Computed values

Within r²SCAN, In2Zr6H in Fm-3m, cubic is found to have a reflectance at 450 nm of 47 %, a reflectance at 550 nm of 54 %, a reflectance at 633 nm of 53 % and a reflectance at 650 nm of 53 %.
Ga6Mg2Ba in Immm, orthorhombic was studied in r²SCAN, where its reflectance at 450 nm equals 62 %, its reflectance at 550 nm equals 64 %, its reflectance at 633 nm equals 61 % and its reflectance at 650 nm equals 61 %.
Within r²SCAN, IrSc6P2 in P-62m, hexagonal is found to have a reflectance at 450 nm of 33 %, a reflectance at 550 nm of 39 %, a reflectance at 633 nm of 52 % and a reflectance at 650 nm of 54 %.
Pb3InZr5 in P6_3/mcm, hexagonal was studied in r²SCAN, where its reflectance at 450 nm equals 46 %, its reflectance at 550 nm equals 47 %, its reflectance at 633 nm equals 51 % and its reflectance at 650 nm equals 52 %.
Ag4Sr3Si2 in C2/m, monoclinic was studied in r²SCAN, where its reflectance at 450 nm equals 53 %, its reflectance at 550 nm equals 63 %, its reflectance at 633 nm equals 63 % and its reflectance at 650 nm equals 63 %.
Ag3CuHf2 in P4mm, tetragonal was studied in r²SCAN, where its reflectance at 450 nm equals 50 %, its reflectance at 550 nm equals 53 %, its reflectance at 633 nm equals 53 % and its reflectance at 650 nm equals 53 %.
Within r²SCAN, Cu6AgZn12 in R-3 is found to have a reflectance at 450 nm of 70 %, a reflectance at 550 nm of 70 %, a reflectance at 633 nm of 71 % and a reflectance at 650 nm of 71 %.
Within r²SCAN, ordered HfRhCuIn0.5Al0.5 in P-4m2, tetragonal is found to have a reflectance at 450 nm of 49 %, a reflectance at 550 nm of 33 %, a reflectance at 633 nm of 41 % and a reflectance at 650 nm of 45 %.